Computed values

Compound  Space group  System  Method  Remark  Result
AlSb  F-43m  Si on Al's site, charge +1  PBEsol  -  radial distance R of the 4 nearest Sb atoms from Si 2.63 Å; spring constant along the Si–Sb axis for each of the 4 nearest Sb atoms 5.2 eV/Å²
lone palladium (Pd) atom on free-standing monolayer h-BN with an isolated B vacancy, lattice stretched 2% in both in-plane directions  -  -  HSE06+rVV10 on r2SCAN+rVV10 geometries  not checked against measurements; leaving the opening costs more  trans-sheet penetration energy barrier measured from the as-landed position 1.37 eV
monoclinic hafnium(IV) oxide  P2₁/c  v_O–v_O complex, charge state -2, at the O site coordinated by 4 Hf at 2.14–2.25 Å  r2SCAN  such values missed their lab check, which had only other elements; the ground state's spin is unsure; the frozen core may make Hf's shifts 10 to 20% too large  initial-state Hf 4f core-level binding-energy shift relative to the perfect crystal, averaged over 2 atoms 1.6 Å from the defect center -1.48 eV; initial-state Hf 4f core-level binding-energy shift relative to the perfect crystal, averaged over 2 atoms 2.8 Å from the defect center -1.06 eV; initial-state Hf 4f core-level binding-energy shift relative to the perfect crystal, averaged over 2 atoms 3.3 Å from the defect center -0.53 eV
gas-phase dissociative ionization e⁻ + Ru(allyl)Cl(CO)3 → RuCl(CO)3 + allyl⁺ + 2 e⁻  -  -  B2GP-PLYP-D3(BJ)//ωB97X-D3(BJ)  not checked against measurements  thermodynamic threshold energy at 0 K 10.87 eV
Mo/1T-PtSe₂ monolayer with one upper-face Se monovacancy (one Mo atom, no substrate)  -  -  rev-vdW-DF2 on r2SCAN+rVV10 geometries  not checked against measurements; from below, a trap on the path costs more to leave; assumes that the spin changes freely; this method shows no barrier at that structure  out-of-plane diffusion barrier across the sheet from the bottom side, from the landing site -0.05 eV
amorphous indium gallium oxide with an atomic In:Ga ratio of 1:1  -  Ga atom (bonded to 4 O; 2.89 Å from the defect) at an O vacancy (charge +2; the missing O was bonded to 1 In and 3 Ga; nearest metals In at 2.0 Å, Ga at 2.3 Å, Ga at 2.5 Å, Ga at 2.6 Å and Ga at 2.9 Å)  r2SCAN  not checked against measurements; a learned potential made the glass; without the cell's charged background, about 0.2 eV higher per unit of positive charge; with the core hole its sign may differ  ΔEB(Ga 1s, initial state) with respect to the pristine-film Ga average 0.54 eV; defect-induced initial-state shift in the Ga 1s binding energy of the same atom 0.37 eV
vacancy on the Au sublattice at the Al/Au-terminated (101̄) facet of AuAl (P21/m)  -  ideally cleaved surface, lowest-energy termination, cell angle β = 92°  RPBE  the same calculation in r2SCAN missed its lab check on pure metals' adatoms; a lower path may exist; this ideal face wouldn't be stable in equilibrium  Em∥, migration barrier in the [010] direction 0.44 eV; Ea of diffusion ∥ [010], formation energy included, stoichiometric crystal at 300 °C 0.93 eV; energy barrier to migration at right angles to [010] 0.86 eV; E_f + Em, diffusion ⊥ [010], stoichiometric, 300 °C 1.36 eV
Rh(C2H4)2Cp adsorbed on Si-terminated MnP-type RhSi(011) (axes b < a < c)  -  -  optB88-vdW//rev-vdW-DF2  the same calculation in rev-vdW-DF2 missed its lab check on binding energies  harmonic ΔG_ads at 200 °C, 10 Pa 0.35 eV; harmonic ΔG_ads at 300 °C, 10 Pa 0.63 eV; harmonic ΔG_ads at 400 °C, 10 Pa 0.91 eV